First-principles data

SbSI (C2/m) by rVV10 (remark: without LO-TO splitting) → highest Γ-point phonon frequency 290 cm⁻¹
Hf₂RuN (Immm, no. 71) by HSE06 (remark: without LO-TO splitting) → highest Γ-point phonon frequency 718 cm⁻¹
Ga₄AlBN₆ (R3, no. 146), at 8 GPa by HSE06 (remark: without LO-TO splitting) → highest Γ-point phonon frequency 840 cm⁻¹
Ba₂CaLaSb₂ (P4̄m2, no. 115), using the Ba₂CaScSb₂ cell parameters by PBEsol (remark: without LO-TO splitting) → highest Γ-point phonon frequency 175 cm⁻¹
MgHfAu₂ (Fm3̄m, no. 225) by SOGGA (remark: without LO-TO splitting) → highest Γ-point phonon frequency 251 cm⁻¹
K₂AcScSe₄ (P2/m, no. 10) by MACE-MPA-0 (machine-learned potential) (remark: without LO-TO splitting) → highest Γ-point phonon frequency 207 cm⁻¹
MgCeSn (I4/mmm, no. 139), +1% biaxial strain parallel to (100) by PBEsol (remark: without LO-TO splitting) → highest Γ-point phonon frequency 240 cm⁻¹
RuCoAl (Cmcm, no. 63) by r2SCAN (remark: without LO-TO splitting) → highest Γ-point phonon frequency 418 cm⁻¹
W₃Ge (Pm3̄n, no. 223), using the Cr₃Ge cell parameters by SevenNet-l3i5 (machine-learned potential) (remark: without LO-TO splitting) → highest Γ-point phonon frequency 450 cm⁻¹
Cd4Hg3S6Se (R3m) by PET-MAD-S 1.6+D3(BJ) (machine-learned potential) (remark: without LO-TO splitting) → highest Γ-point phonon frequency 299 cm⁻¹
Hg₃ZnS₃Te (Pm, no. 6), using the Cd₃ZnS₃Te cell parameters by PBEsol (remark: without LO-TO splitting) → highest Γ-point phonon frequency 311 cm⁻¹
α-tin monosulfide, +1.5% biaxial strain parallel to (001) by PBEsol (remark: without LO-TO splitting) → highest Γ-point phonon frequency 275 cm⁻¹